Computed values

When one impact of a neutral 15 eV He atom on uncovered W(100) substrate (incident along the normal, on a line that passes 0.35 Å from W 1.5 Å below the top and 1.87 Å from W 3.1 Å below the top, slab at 0 K, at the moment of the greatest force on the projectile) is calculated with PBEsol on r2SCAN geometries (remark: not checked against measurements; one trajectory, not a mean), the potential energy U, with U = 0 for the slab at rest and the projectile infinitely far away is 12.69 eV. We ran RPBE on r2SCAN geometries on one impact of a neutral 35 eV Ar atom on Br-Si(100)(2×1) with one Si-Br bond on each dimer atom (incident along the normal, aimed at a point 0.1 Å from the highest Si atom, on a line that passes 0.77 Å from Br 2.1 Å above the top and 0.10 Å from Si at the top, slab at 0 K, at the moment of the greatest force on the projectile) (remark: not checked against measurements; one trajectory, not a mean) and found that its potential energy U, with U = 0 for the slab at rest and the projectile infinitely far away is 19.45 eV. We ran r2SCAN+rVV10 on r2SCAN geometries on one impact of a neutral 14.3 eV Xe atom on uncovered Pt(111) substrate (polar angle of incidence 45°, impact parameters of 1.34 Å and 1.03 Å with respect to two first-layer Pt atoms, surface temperature 0 K, evaluated when the force on the projectile peaks) (remark: not checked against measurements; one trajectory, not a mean) and found that its potential energy U, with U = 0 for the slab at rest and the projectile infinitely far away is 5.49 eV.